{"compound": "rhombohedral ZrMnO3", "space_group": "R-3", "system": "neutral hydrogen in an interstitial position, 40-atom supercell", "method": "DFT (PBEsol)", "total magnetization of the cell [μB]": 1, "largest local magnetic moment (spin contribution) [μB]": 3.933}